DFT (r2SCAN) gives a neutral Hf vacancy (Vac_Hf) in HfZr₂V₂N₅ (R3̄m) (calculated in a cell of 40 atoms) (remark: doubtful) an average nearest-neighbor outward relaxation at the defect site of 0.053 Å and a largest atomic shift in the host crystal of 0.231 Å.
SOGGA predicts that ZnVAlO₄ (Imma) has a mean density of states in a window of roughly ±0.4 eV centred on EF of 0.358 states/eV per atom, a near-EF spin polarization of 99.51 % and a maximum atom-resolved spin moment of 1.810 μB.